Calculated properties

GGA-PBEsol run on KS8 (I4/mmm, No. 139) finished: mean density of states in a window of roughly ±0.2 eV centred on E_F = 0.518 states/eV per atom
r2SCAN+SOC run on TaNbCN (P63mc, No. 186) finished: average volume per atom = 11 Å³/atom
HSE06+D3(BJ) run on PbCl4 (lead(IV) chloride) (C2/c, No. 15) finished: calculated direct gap E_g,dir = 3.194 eV
r²SCAN run on Mg2Y2LuIn (P-3m1, No. 164) finished: mean density of states in a window of roughly ±0.2 eV centred on E_F = 0.717 states/eV per atom
GGA-PBEsol run on Ca3BAsO3 (P63/mmc, No. 194) finished: average volume per atom = 17 Å³/atom
HSE run on AuSn (Fddd, No. 70) finished: mean density of states in a window of roughly ±0.2 eV centred on E_F = 0.355 states/eV per atom
GGA-PBEsol run on Ta2WMo (Fm-3m) finished: lowest Γ-point phonon frequency excluding acoustic modes (imaginary reported as negative) = 170.4 1/cm
LDA run on HgBeZnTe3 (P3m1) finished: average electron effective mass = 0.05 mₑ
HSE run on Sr3Sc2O6 (I4/mmm, No. 139), +2.4% biaxial strain in (001), no Poisson relaxation finished: calculated direct gap E_g,dir = 4.055 eV
r²SCAN run on In2PSb (P3m1) finished: average volume per atom = 30 Å³/atom
TASK run on PCl2Br (P1, No. 1) finished: directionally averaged hole effective mass (harmonic mean) = 0.721 mₑ
r²SCAN run on Hf6NiGe2 (P-62m, No. 189), uniaxial [0001] strain of +1% finished: unit-cell edge length a = 7.450 angstrom, c = 3.554 angstrom, ρ_calc = 12.39 g cm⁻³, average nearest-neighbor distance ⟨d_NN⟩ = 2.734 angstrom, shortest Hf nearest-neighbour distance = 2.571 angstrom, d_max from Hf to its first coordination shell = 3.554 angstrom
HISS run on Sr2IrPtCN (F222) (remark: doubtful: the cell and its end members may not have kept one structure) finished: mixing energy relative to Sr2IrPtN2 and Sr2IrPtC2 in the Pmmm structure = -68.34 meV/atom
r2SCAN+D3(BJ) run on NaCdI3 (C2/m) finished: calculated bandgap energy = 2.7 eV
HSE06+D3(BJ) run on HfNbSe4 (P2/m, No. 10) finished: average volume per atom = 22 Å³/atom
GGA-PBEsol run on Zr2VFe3 (R-3m, No. 166) finished: average volume per atom = 14 Å³/atom